First-principles data

[r2SCAN+rVV10] C18H20N2NiO4 in P-1: electron density of states mass = 23 m_e, effective density of conduction states at 300 K = 2.8e+21 per cm³, distance to the next conduction band = 0.31 eV, hole mass = 6.3 m_e, hole density of states mass = 8.9 m_e, effective density of valence states at 300 K = 6.6e+20 per cm³
[r2SCAN] V2Mn3Si in Cmmm, no. 65: formation energy = -0.32 eV/atom
[r2SCAN] Sc4CoRu in P4/mmm: magnetisation = 0.10 T, spin polarisation at Fermi level = 85 %
[r2SCAN] Ba3CdTc2O9 in P-3m1, no. 164: mean Bader basin volume (Ba) = 21.8 Å³, mean Bader basin volume (Cd) = 12.7 Å³, mean Bader basin volume (Tc) = 9.6 Å³, mean Bader basin volume (O) = 12.4 Å³
[r2SCAN+SOC] β-NH4LiSO4 in Pna21, no. 33: r2SCAN gap with the coupling = 5.97 eV
[HSE06] Li2GeVO5 in P4/nmm, no. 129: theoretical band gap = 3.74 eV
[r2SCAN] RhIr3 in Cmmm: interband ε2 (3 eV) = 17, interband ε2 (5 eV) = 4.8
[r2SCAN] LuCuOS in P4/nmm, no. 129: electrons per atom (filled shells, Lu 5d) = 1.3, band centre from the valence band top (filled shells, Lu 5d) = -4.46 eV, electrons per atom (filled shells, Lu 4f) = 14, band centre from the valence band top (filled shells, Lu 4f) = -4.09 eV, electrons per atom (filled shells, Cu 3d) = 9.8, band centre from the valence band top (filled shells, Cu 3d) = -2.11 eV